Crystal; Case; Functional; Remark; Result
near-interface V_S–F defect in an a-Al2O3/ML MoS2 stack; 1.5 Å from interface 1, on the MoS2 monolayer side; HISS; "one site in one model; the same calculation in HSE06 missed its lab check"; "trap energy above the valence band of 1L MoS2, +1/0 transition 1.10 eV; trap energy above the valence band of 1L MoS2, 0/-1 transition 2.08 eV"
O vacancy near the interface of a-SiO2 on ML MoS2; distance to interface 2 = 7.3 Å, in a-SiO2, Si coordination number 2; HSE06+D3(BJ); "one site in one model; a metastable level; not converged with the cell's size; this method missed its lab check"; "trap energy above the valence band of 1L MoS2, +2/+1 transition 1.30 eV; (+2/+1) charge transition level relative to the monolayer MoS2 CBM, measured downward 0.82 eV; Fermi level above the amorphous SiO2 VBM at which charge states +2 and +1 have equal formation energy 4.03 eV; E_C − E_t (+2/+1, a-SiO2) 3.44 eV"